First-principles data

With r2SCAN+rVV10, we obtain for LiBO2 (space group I-42d) a K0 of 175 GPa.
With r2SCAN+U, we obtain for Fe2Li6O7 (space group P21212) a K0 of 71 GPa.
Calculations on Ga5As3Te3 (space group Cm) with r2SCAN+rVV10 yield a K0 of 52 GPa.
Calculations on AgPdY (space group Cmcm) with r2SCAN+rVV10 yield a K0 of 101 GPa.
Calculations on Hg3La2 (space group Cmcm) with r2SCAN yield a K0 of 53 GPa.
Calculations on Mg14FeVO16 (space group Pmmm) with r2SCAN+U yield a K0 of 169 GPa.
With r2SCAN, we obtain for GaCuHf (space group P63/mmc) a K0 of 141 GPa.
Calculations on HgCd5O6 (space group C2/m) with r2SCAN yield a K0 of 145 GPa.
Calculations on Hf3BN2 (space group Immm) with r2SCAN yield a K0 of 241 GPa.
Calculations on Ag3Pd2Li (space group Cmmm) with r2SCAN+rVV10 yield a K0 of 115 GPa.
Calculations on Fe2YSi2 (space group I4/mmm) with r2SCAN+rVV10 yield a K0 of 132 GPa.
With r2SCAN+rVV10, we obtain for KSb2Se4 (space group P-1) a K0 of 21 GPa.
With r2SCAN+U, we obtain for Hg2NiTeO6 (space group R-3) a K0 of 154 GPa.
Calculations on ZnCu2SiSeS3 (space group Cm) with r2SCAN yield a K0 of 84 GPa.
Calculations on Hf4C3 (space group C2/m) with r2SCAN yield a K0 of 199 GPa.
Calculations on rutile SnO2 (space group P42/mnm) with r2SCAN yield a K0 of 208 GPa. As measured, it has a bulk modulus of 218 GPa (cassiterite, isothermal).
With r2SCAN+rVV10, we obtain for Sn2CdMgAs4 (space group I-4) a K0 of 56 GPa.
Calculations on CdDyCsTe3 (space group Cmcm) with r2SCAN+rVV10 yield a K0 of 22 GPa.
With r2SCAN+rVV10, we obtain for HgCs3I5 (space group Pbca) a K0 of 11 GPa.
Calculations on Ti2HfO (space group Cmmm) with r2SCAN yield a K0 of 161 GPa.
With r2SCAN, we obtain for Cu2La3 (space group I4/mmm) a K0 of 41 GPa.
Calculations on Ti2GdNaO6 (space group Pmn21) with r2SCAN yield a K0 of 169 GPa.
With r2SCAN, we obtain for BiCu2Y5 (space group I4/mcm) a K0 of 61 GPa.
Calculations on V2Ti2AlN3 (space group P63/mmc) with PBEsol yield a K0 of 230 GPa.